First-principles data

Within PET-OMat-S (machine-learned potential), Y2NiPdGe (Imm2) is found to have a ΔEf of -0.76 eV per atom. Within PET-OMat-S (machine-learned potential), GaV₄C₂As (P6̄m2) is found to have a ΔEf of -0.54 eV per atom. Within HSE06, Ru₂TiTa (P4/mmm) (remark: doubtful: it includes the strain energy of another functional's geometry) is found to have a ΔEf of -0.75 eV per atom. Within BEEF-vdW, SnCsH (P2₁/m) is found to have a ΔEf of -0.22 eV per atom. Within RPA@r2SCAN, FeMn (C2/m) (remark: doubtful: it includes the strain energy of another functional's geometry) is found to have a ΔEf of 0.08 eV per atom. 6R-TaS₂ was studied in RPA@r2SCAN (remark: doubtful: it includes the strain energy of another functional's geometry), where its ΔEf equals -1.24 eV per atom. In the lab, TaS2 (phase not stated) shows a formation enthalpy of -84.6 kcal/mol, or -1.22 eV/atom (298 K). Within HSE06, Pt₅Si₃ (Pbam) is found to have a ΔEf of -0.68 eV per atom. Within MACE-MPA-0 (machine-learned potential), AuLiRbBr₄ (Pmmm) is found to have a ΔEf of -1.08 eV per atom.